| compound | symmetry | case | method | remark | result |
|---|---|---|---|---|---|
| BaBiBS4 | C2/m | self-trapped electron | r2SCAN | - | E_trap 0.56 eV; depth of the level below the bottom of the conduction band 1.94 eV; distortion energy E_dist 1.38 eV |
| MgZn3O4 | Cm | Al on Mg's site | HSE06 | - | (+/0) defect level above the top of the valence band 3.02 eV; (+/0) defect level below the bottom of the conduction band 0.05 eV |
| SrV₄O₁₀ | P-1 | - | r2SCAN+U | - | calculated E_g^dir 1.24 eV |
| Y₂Co₃Ni | R-3m | (10-11) slab, terminated by a half layer of Co, with Y beneath | r2SCAN | - | surface formation energy 1.72 J/m2 |
| Ba3(PO4)2 | R-3m | (0001) surface, ending in Ba over 3 O, from the bulk band edges | r2SCAN | - | valence band maximum below the vacuum level 4.48 eV |
| polar orthorhombic hafnia | Pca2₁ | Hf self-interstitial, growth conditions most conducive to defect formation | r2SCAN with HSE06 band edges | further charges may be stable | defect formation energy at mid-gap 2.54 eV |
| MAX-phase V₂GaC | - | (10-11) slab, Ga-terminated, with V beneath | r2SCAN | - | workfunction 4.26 eV |
| YCo₂Ge₂ | I4/mmm | (001) slab, Y-terminated, with Ge beneath | r2SCAN | - | workfunction 2.72 eV |
| NaAg2IrBr8 | P-1 | - | r2SCAN+rVV10 | - | energy of exfoliation 15.1 meV/Å²; exfoliation energy 68 meV per atom; monolayer E_vac − E_VBM 6.62 eV |
| Zn₃Se₂S | Cc | Se-site F, 4a position with (x, y, z) = (0.38, 0.25, 0.63) | r2SCAN with HSE06 band edges | - | (+/−) defect level above the top of the valence band 2.09 eV; (+/−) defect level below the bottom of the conduction band 0.58 eV |
| arsenic(V) oxide | P4₁2₁2 | (100) slab, terminated by 2 O, with As beneath, from the bulk band edges | HSE06 | - | E_vac − E_CBM 7.10 eV |
| 2H-molybdenum disulphide | P6₃/mmc | Fe at an interstitial site | r2SCAN+rVV10 with HSE06 band edges | - | number of unpaired electrons in the +2 charge state 4; number of unpaired electrons in the +1 charge state 3; number of unpaired electrons in the 0 charge state 2; number of unpaired electrons in the -1 charge state 1; number of unpaired electrons in the -2 charge state 0.00 |
| BaAg2O2 | I41/amd | C on O's site | r2SCAN with HSE06 band edges | - | (3+/2+) defect level above the top of the valence band 0.74 eV; (3+/2+) defect level below the bottom of the conduction band 2.32 eV; (2+/+) defect level above the top of the valence band 1.10 eV; (2+/+) defect level below the bottom of the conduction band 1.96 eV; (+/0) defect level above the top of the valence band 1.54 eV; (+/0) defect level below the bottom of the conduction band 1.52 eV |
| AgPdRhO₄ | Imma | (110) slab, terminated by a half layer of Ag, with 2 O beneath, from the bulk band edges | HSE06 | - | valence band maximum below the vacuum level 5.77 eV |
| AgSnO(PO₄) | C2/c | O-site N, 8f position, fractional coordinates 0.09, 0.22, 0.63, with the compound's decomposition products as reservoirs | r2SCAN with HSE06 band edges | - | formation energy at the VBM for charge state 0 4.10 eV; formation energy at the VBM for charge state -1 5.92 eV |
| cubic Laves phase ZrCo₂ | - | (110) slab, terminated by a half layer of Co, with ZrCo beneath | r2SCAN | - | workfunction 4.07 eV |
| 4H-silicon carbide | - | Si-site Al paired with Si-site vanadium | r2SCAN | - | complex binding energy for Al(Si)′ + V(Si)• -> (Al(Si)–V(Si))× (energy cost of separating the pair) 0.60 eV; complex binding energy for Al(Si)′ + V(Si)× -> (Al(Si)–V(Si))′ (energy cost of separating the pair) 0.14 eV; complex binding energy for Al(Si)′ + V(Si)′ -> (Al(Si)–V(Si))′′ (energy cost of separating the pair) -0.46 eV |
| wurtzite AlN | P63mc | Sc on Al's site next to Zr on Al's site | HSE06 | shallow levels aren't counted | most positive stable charge state 1 e; lower limit of the stable charge-state range -1 e |
| YCoGe | Pnma | neutral Y vacancy, Y-rich | r2SCAN | - | formation energy without structural relaxation 3.76 eV; net magnetic moment change Δμ 0.6 Bohr magnetons |
| Cu₂GaAlSe₄ | I-42m | Se-site F | r2SCAN with HSE06 band edges | - | number of unpaired electrons in the +1 charge state 0.00; number of unpaired electrons in the 0 charge state 1; number of unpaired electrons in the -1 charge state 0.00 |
| TlScMo₂O₈ | P-3m1 | (10-12) slab, O-terminated, with O beneath | r2SCAN | - | occupied surface-state energy relative to the VBM 0.13 eV; scalar surface stress ½ Tr f (positive if tensile) 0.3 N/m |
| Sr3IrO6 | P21/c | (10-1) surface, ending in O over O | r2SCAN | - | out-of-plane displacement of outer oxygen atoms (positive away from the slab centre) -0.16 Å |
| Heusler Fe₂TiSi | - | Si-site Al, growth conditions most conducive to defect formation | r2SCAN with HSE06 band edges | - | formation energy at the VBM for charge state 0 0.61 eV; formation energy at the VBM for charge state -1 0.62 eV |
| MgCu2-type SrAl₂ | Fd-3m | (100) slab, terminated by a half layer of Al, with Sr beneath | r2SCAN | - | scalar surface stress ½ Tr f (positive if tensile) 0.7 N/m |